With RPBE//rev-vdW-DF2, we obtain for SiH₃CH₃ on NiSi₂(111) with Si termination and an Ni precoverage of 15.6 per nm² (1.15 nm² cell) (remark: the same calculation in rev-vdW-DF2 missed its lab check on clean surfaces; it binds differently on the clean surface) a ΔE_ads relative to the clean surface (positive = weaker adsorption) of -1.00 eV.
With PBEsol, we obtain for the band of the Si-O stretch of OH bonded to Si (mixed with the motion of the slab's own bonds; the higher in wavenumber of 2 such; one mode per cell) at the reacting site before the step O-HfI3* + H2O → O-HfI2(OH)* + HI (earlier: HfI4 binds at O-H and loses I as HI) on alpha-cristobalite SiO₂ (101) surface carrying 4.9 × 10¹⁴ single silanols/cm² (1.6 nm² cell) an average interatomic distance in the bonds that stretch of 1.620 Å.